First-principles data

| Compound | Symmetry | System | Functional | Remark | Result |
|---|---|---|---|---|---|
| the reaction CCCCC* → CCCC* + C* on Mo(321) | - | - | optB88-vdW//rev-vdW-DF2 | not checked against measurements | reaction energy (each species adsorbed separately) 0.01 eV |
| SiMe3(OH) adsorbed on bare Co(0001) | - | coverage 1.19 per nm², intact | r2SCAN+rVV10 | - | deformation energy of the surface 0.09 eV; deformation energy of the adsorbate 0.07 eV; interaction energy of the deformed adsorbate and surface -1.02 eV; nonlocal dispersion term of the adsorption energy -0.42 eV |
| YPdGa2 | Cmcm | r2SCAN structure, axes a < c < b | LAK + Boltzmann transport with a constant mean free path | the same calculation in r2SCAN missed its lab check | apparent carrier density from the size of the mean Hall coefficient at 295 K 1.52 ×10²² cm⁻³; Hall mobility at 295 K per nm of mean free path 2.60 cm²/(V s) |
| reaction Ru(hfac)2* → Ru(CF3C(O)CC(CF3)O)(hfac)* + H* on Ru(0001) | - | hfac: hexafluoroacetylacetonate | rev-vdW-DF2 | - | C-H distance in the transition state (breaking bond) 1.62 Å; magnitude of the transition state's imaginary frequency (rigid slab) 925 cm-1; net Bader charge on the adsorbate in the transition state -1.87 e; zero-point correction to the forward barrier -0.18 eV |
| Cu2O | Pn-3m | interstitial H | r2SCAN with HSE06 band edges | such peaks were too low in GaN | emission peak if radiative (electron capture at charge +1) 1.07 eV |
| Ti(CH3CH(CH3)O)3(CH3C(CH3)O) adsorbed on Si-terminated C49-TiSi2(021) (axes a < c < b) | - | - | rev-vdW-DF2 | - | longest Ti-O bond length within the adsorbate 1.99 Å; longest C-O bond length within the adsorbate 1.47 Å |
| reaction cyclo[C(CH2CH3)(Si)CHCHCHCH]* → (EtCp)* + Si* on Si-terminated CoSi2(111) | - | - | rev-vdW-DF2 | not checked against measurements | reaction energy (each species adsorbed separately) 0.03 eV |
| SiO2(101) surface (α-cristobalite) bearing 4.9 OH/nm² as single silanols | - | reaction O-H* + Hf(NEtMe)4 → O-Hf(NEtMe)3* + HNEtMe (first ligand exchange), 1.63 nm² cell | ωB97M-V//r2SCAN+rVV10 | r2SCAN+rVV10 missed its lab check on barriers; a barrierless path may exist; a lower path may exist; other bonds change too | reverse barrier (from the adsorbed products) 1.92 eV; overall barrier (largest rise from any state to a later one, desorption included) 0.24 eV |
| amorphous In-Ga oxide (In:Ga = 3:1) | - | O atom (bonded to 3 In at 2.10 to 2.22 Å), defect-free, quenched sample 2 | r2SCAN with semicore states | such values missed their lab check; a learned potential made the glass | quadrupole coupling C_Q of ¹⁷O 4.57 MHz |
| fluorinated In2O3(111) surface of the bixbyite phase at a F coverage of 3.4 nm⁻² | - | ligand transfer F* + Hhfac → hfac* + HF, which hands hfac to a top In atom (originally bonded to 3 O and 3 F), 1.78 nm² cell | r2SCAN+rVV10 | the ligand ends on another atom | O-In distance in the product between the atoms that were meant to bond 4.19 Å |
| amorphous InGaZnO4 of low density (5.24 g/cm³) | - | O atom (bonded to 3 In and 1 Zn; 3.42 Å from the defect) at an O vacancy holding two H (charge +2; as one H on metal and a hydroxyl; the missing O was bonded to 2 Ga and 1 Zn; nearest metals Ga at 1.8 Å, Zn at 2.0 Å, Ga at 2.7 Å, Zn at 3.1 Å and Zn at 3.6 Å) | LAK on r2SCAN geometries | such values missed their lab check; a learned potential made the glass | quadrupole coupling C_Q of ¹⁷O 2.15 MHz |
| MeOH adsorbed on β-Si3N4(0001) with 6.0 OH and 6.0 NH per nm² | - | coverage 0.67 per nm², intact | r2SCAN+rVV10 | not checked against measurements; the surface is metastable, as it has a lower form | adsorption energy (negative if bound) -0.71 eV |
| gas-phase reaction Mg(thd)2 + H2O → Mg(OH)(thd) + Hthd | - | thd: 2,2,6,6-tetramethyl-3,5-heptanedionato | PBE0-D3(BJ) | not checked against measurements | reaction enthalpy at 298 K 136.9 kJ/mol; reaction entropy at 298 K and 1 bar 68 J/(mol K) |
| free-standing (001) slab of polar orthorhombic (Pca21) ZrO2 with 6 cation layers | - | polar axis c, 1×2 cell, with 2 × (OH⁻ added on the positive face and H⁺ added on the negative face), doped with 1 Ge for Zr per 53 Å² cell, dopants in the middle layers | one-shot HSE06 on r2SCAN+rVV10 orbitals and geometries | not checked against measurements | solution energy (taking up rutile GeO2 and giving off monoclinic ZrO2) 0.709 eV per Ge |
| the aqueous equilibrium [Hg(H2O)6]²⁺ ⇌ [Hg(OH)(H2O)3]⁺ + 2 H2O + H⁺ | - | - | ωB97M-V/SMD//B3LYP-D4 with 12 explicit outer waters | this method missed its lab check; the method's mean absolute error on like measurements is 1.6 log units | pKa at 25 °C 4.2; standard Gibbs energy of reaction at 25 °C 23.9 kJ/mol |
| AuCu3-type ScPd3 | - | r2SCAN structure | HSE06 | - | mean Fermi velocity 8.27 ×10⁵ m/s |